DFT results

When MgNiRh14 (P4/mmm) is calculated with r2SCAN meta-GGA, the spontaneous magnetization is 0.15 T and the P(EF) is 4 %. We ran r2SCAN+rVV10 on monoclinic Tl₂HgPuSe₄ (P2/m) and found that its average volume per atom is 27.9 Å3/atom. We ran r2SCAN meta-GGA on orthorhombic Ba₂CuZn (Amm2) and found that its N(EF) is 0.78 per eV per atom. When tetragonal LaYPd₆ (P4/mmm) is calculated with r2SCAN meta-GGA, the mean La Bader volume is 18.0 Å³, the mean Y Bader volume is 13.3 Å³ and the mean Pd Bader volume is 18.6 Å³. When Sr3Au2Ga4 (C2/m) is calculated with r2SCAN meta-GGA, the B0 is 39 GPa. We ran r2SCAN meta-GGA on tetragonal Hf₄AuIn (P4/mmm) and found that its interband ε2 at 3 eV is 16 and its interband ε2 at 5 eV is 8.2. When Sr2BiScO6 (Fm-3m) is calculated with r2SCAN meta-GGA, the distance to the convex hull is 47 meV per atom, the cohesive energy Ec is 5.32 eV/atom, the calculated density is 6.23 g cm⁻³ and the ΔEf with SOC is -2.583 eV/atom. When K2Cu2PuTe4 (C2/m) is calculated with r2SCAN+rVV10, the absolute value of the nuclear quadrupole coupling constant of copper is 5.95 MHz and the highest-frequency Cu NQR line is 3.31 MHz.